Crystal & Symmetry & Theory & Remark & Surface energy [J/m2] \\
\hline
tetragonal Ba1 Mn2 O8 V2 (100) & No. 142 & r²SCAN+U & may be polar & 0.95 \\